DFT results

Compound & Symmetry & System & Functional & Remark & Vertical emission energy if radiative (electron capture at charge +7) [eV] \\
\hline
monoclinic HfO2 & P21/c & P on O's site, on the O site with 3 Hf neighbours at a mean 2.08 Å, net spin 0 μB at charge +7 and 1 μB at charge +6 & r2SCAN & it has rearranged away from the named sites; one charge is never the lowest (negative U); an unsure charge correction; such energies were too low in their lab check & 1.08 \\